Simulation summary

| compound | symmetry | system | theory | remark | result |
|---|---|---|---|---|---|
| Mg$_2$ZnHg$_3$O$_6$ | C2/m, no. 12 | - | r2SCAN | without LO-TO splitting | highest zone-center phonon 674 cm⁻¹ |
| LiNbIrIn | F-43m, no. 216 | - | vdW-DF-C09 | - | volume 15.7 Å³ per atom |
| LuHfZr2N4 | P2/m | - | r2SCAN | - | computed band gap 0.00 eV |
| BaSP$_2$O$_8$ | C2/m, no. 12 | - | PBEsol | - | volume 13.1 Å³ per atom |
| TiBr$_2$I$_2$ | Cmmm, no. 65 | - | HSE06+D3 | - | lattice constant a 8.601 Å; lattice constant b 10.01 Å; lattice constant c 3.925 Å; density 4.537 g/cm³; mean distance to the nearest neighbour 2.554 Å; shortest distance from Ti to its first shell of neighbours 2.395 Å |
| YNbGe | I4/mmm, no. 139 | - | SCAN | - | density of states within about 0.2 eV of the Fermi level 1.013 states/eV per atom |
| RuBi$_2$O$_6$ | C2/m, no. 12 | -0.8% biaxial strain in the (100) plane | PBEsol | - | computed band gap 0.00 eV |
| CaLaFe4Ge4 | P4/mmm | - | PBEsol | - | elastic constant C13 90.15 GPa; elastic constant C33 138.8 GPa; elastic constant C44 64.58 GPa; largest spin moment on one atom 0.614 μB; Poisson's ratio (Hill average) 0.299; longitudinal speed of sound in a polycrystal 5.117 km/s |